{"formula": "Ni5Si", "sg": "Cmmm", "case": "neutral N interstitial, 36-atom cell", "xc": "HSEsol", "remark": "doubtful", "M_tot per cell [Bohr magnetons]": 17.8}
{"formula": "Li2O", "sg": "P42/mnm", "case": "(101) surface, 10.0 Å film", "xc": "PBEsol", "E_surf [J m⁻²]": 0.87}
{"formula": "NiPdCo₃ (11-20) surface", "sg": "R3m", "case": "slab thickness = 8.9 Å", "xc": "HSE06", "remark": "doubtful: the run may have ended in a false, metastable or unconverged electronic or spin state", "electronic density of states near the Fermi level (within about 0.2 eV) [states/eV per atom]": 0.201, "degree of spin polarisation around EF [%]": 12.43, "maximum spin magnetic moment on a single atom [Bohr magnetons]": 2.247}
{"formula": "Zr₂Hf₃N₄ (110) surface", "sg": "C2/m", "case": "slab thickness = 12.1 Å", "xc": "SevenNet-l3i5 (machine-learned potential)", "E_surf [J m⁻²]": 1.82}
{"formula": "NiTaSrAs₂", "sg": "F222", "xc": "HSE06", "calculated Eg [eV]": 0.00}
{"formula": "IrLaSbO₆ (11-20) surface", "sg": "P312", "case": "slab thickness = 7.9 Å", "xc": "HSEsol", "magnetic moment [μB per atom]": 0.11}
{"formula": "KGeVCl₆ (11-20) surface", "sg": "P312", "case": "slab thickness = 13.0 Å", "xc": "LDA", "magnetic moment [μB per atom]": 0.22}
{"formula": "Ga₃Pt₄Ba₂Sb", "sg": "C222", "xc": "HSE06", "electronic density of states near the Fermi level (within about 0.4 eV) [states/eV per atom]": 0.314}
{"formula": "lanthanum scandate (LaScO₃)", "sg": "P2₁/m", "case": "neutral antisite La on the Sc sublattice (LaSc), 30-atom supercell, elemental reference states", "xc": "HSE06", "E_form [eV]": 1.55}
{"formula": "VRbOBr₄", "sg": "C2", "case": "neutral O vacancy defect (Va(O)), simulation box of 28 atoms", "xc": "rVV10", "M_tot per cell [Bohr magnetons]": 2}
{"formula": "CuSr₂O₂Br (11-20) surface", "sg": "R-3m", "case": "slab thickness = 6.0 Å", "xc": "r²SCAN+SOC", "calculated Eg [eV]": 1.71}
{"formula": "AgRbS₃", "sg": "C2/c", "xc": "LDA", "calculated Eg [eV]": 1.34}
{"formula": "MgNiO3", "sg": "R-3", "case": "(0001) surface, 9.0 Å film", "xc": "GW (G0W0@r²SCAN)", "calculated Eg [eV]": 3.41}
{"formula": "GaFe₆Si", "sg": "P4/mmm", "case": "Li dopant on a Ga site (LiGa), 1-in-4 replacement", "xc": "PBEsol", "substitution energy E_sub [eV]": 1.72}
{"formula": "Al₉Fe₂Ba", "sg": "P6/mmm", "case": "Pt dopant on a Fe site (PtFe), 1-in-4 replacement", "xc": "r²SCAN", "substitution energy E_sub [eV]": -2.41}
{"formula": "FeMnMo₂V₄", "sg": "Pmm2", "xc": "HSE12", "electronic density of states near the Fermi level (within about 0.4 eV) [states/eV per atom]": 0.325}